Q: What does r²SCAN+rVV10 give for melt-quenched amorphous Si$_{22}$B$_{13}$C$_{55}$N$_{10}$ (at.%, density 2.681 g/cm³) (remark: a learned potential made the glass)?
A: The Young's modulus E is 273 GPa, the average number of nearest neighbors per atom is 3.52, the mean bond length ⟨d⟩ is 1.686 Å, the formation energy relative to the pure elements is 0.170 eV per atom and the scalar pressure is -0.16 GPa.

Task: estimate the r²SCAN+rVV10 result for melt-quenched amorphous Si$_{0.61}$Al$_{0.39}$O$_{1.182}$N$_{0.415}$ (remark: a learned potential made the glass).
Answer: density (d) 2.816 g/cc, Young's modulus E 143 GPa, average coordination number of the cations 4.19, mean bond length ⟨d⟩ 1.740 Å and formation energy relative to the pure elements -2.47 eV per atom

Task: estimate the r²SCAN+rVV10 result for melt-quenched amorphous Ge$_{45}$Te$_{39}$Se$_{16}$ (at.%) (remark: a learned potential made the glass).
Answer: density (d) 5.275 g/cc, Young's modulus E 27.3 GPa, average number of nearest neighbors per atom 2.90, mean bond length ⟨d⟩ 2.630 Å and formation energy relative to the pure elements -0.00343 eV per atom

Q: What does r2SCAN give for melt-quenched amorphous (SiO$_{2}$)$_{0.837}$(B$_{2}$O$_{3}$)$_{0.163}$ (remark: a learned potential made the glass)?
A: The static relative permittivity is 3.75.

Task: estimate the r2SCAN result for amorphous Co88Hf12 (remark: a learned potential made the glass).
Answer: density (d) 10.10 g/cc, average number of nearest neighbors per atom 12.5, mean bond length ⟨d⟩ 2.578 Å and formation energy relative to the pure elements -0.00517 eV per atom

Q: What does r²SCAN with HSE06's shift give for melt-quenched amorphous (B$_{2}$O$_{3}$)$_{0.317}$(SiO$_{2}$)$_{0.561}$(P$_{2}$O$_{5}$)$_{0.122}$ (remark: a learned potential made the glass)?
A: The computed optical gap E$_{opt}$ from Tauc extrapolation is 7.77 eV and the refractive index at a wavelength of 633 nm is 1.475.

Q: What does r²SCAN+rVV10 give for melt-quenched amorphous Ge$_{20}$As$_{9}$Sb$_{40}$Te$_{31}$ (at.%) (remark: a learned potential made the glass)?
A: The density (d) is 5.800 g/cc, the Young's modulus E is 30.3 GPa, the average number of nearest neighbors per atom is 3.01, the mean bond length ⟨d⟩ is 2.764 Å and the formation energy relative to the pure elements is 0.0839 eV per atom.

Q: What does r2SCAN give for melt-quenched amorphous (Al$_{2}$O$_{3}$)$_{0.294}$(La$_{2}$O$_{3}$)$_{0.294}$(HfO$_{2}$)$_{0.413}$ (remark: a learned potential made the glass)?
A: The static relative permittivity is 17.6.

Q: What does r²SCAN with HSE06's shift give for melt-quenched amorphous Ge$_{17}$Te$_{64}$Se$_{19}$ (at.%) (remark: a learned potential made the glass)?
A: The refractive index at a wavelength of 1550 nm is 4.065.

Task: estimate the r²SCAN+rVV10 result for melt-quenched amorphous Hf$_{0.61}$Al$_{0.39}$O$_{1.225}$N$_{0.387}$ (remark: a learned potential made the glass).
Answer: density (d) 7.633 g/cc, Young's modulus E 160 GPa, average coordination number of the cations 5.39, mean bond length ⟨d⟩ 2.030 Å and formation energy relative to the pure elements -3.01 eV per atom

Task: estimate the r2SCAN result for melt-quenched amorphous (ZrO$_{2}$)$_{0.75}$(La$_{2}$O$_{3}$)$_{0.113}$(Nb$_{2}$O$_{5}$)$_{0.081}$(Ta$_{2}$O$_{5}$)$_{0.056}$ (remark: a learned potential made the glass).
Answer: static relative permittivity 23.6

Q: What does r²SCAN+rVV10 give for amorphous C42N27Si21O10 at 3.035 g/cm³ (remark: a learned potential made the glass)?
A: The Young's modulus E is 291 GPa, the average number of nearest neighbors per atom is 3.21, the mean bond length ⟨d⟩ is 1.584 Å, the formation energy relative to the pure elements is -0.487 eV per atom and the scalar pressure is 8.8 GPa.